Formula; Symmetry; System; Functional; Remark; Result
(1 1 0)-oriented ScAu2Al surface; Fm-3m; slab thickness = 9.2 Å; r²SCAN+D3(BJ); -; density of states within about 0.2 eV of the Fermi level 0.452 states/eV per atom
V2ReMoS8; Pmm2; neutral H interstitial (H_i), 24 atoms per supercell, pure elements as reference; mBEEF; doubtful: it includes the strain energy of another functional's geometry; defect formation energy 0.12 eV